Calculated properties

We ran PBEsol on half-Heusler SnIrMn (remark: in its own antiferromagnetic order) and found that its total magnetic moment per atom is 0.00 μB/atom.